{"formula": "interstitial C near the interface of nitrided SiO2 on 4H-SiC(11-20)", "case": "0.9 Å into the 4H-SiC from interface 2, bonded to 1 C + 2 Si at charge +2, bonded to 4 Si at charge -2", "xc": "HSE06", "remark": "one site in one model; one charge is only metastable; the defect moves or rebonds away from this site; its depth differs with its charge; this method missed its lab check; includes rebonding", "optical charge-transition level from charge +2 to +1, relative to the 4H-SiC VBM [eV]": 1.43, "E(q = +1, geometry of q = +2) − E(q = +1, relaxed geometry) [eV]": 1.71, "mass-weighted displacement ΔQ between charge states +2 and +1 [amu^½ Å]": 18.0}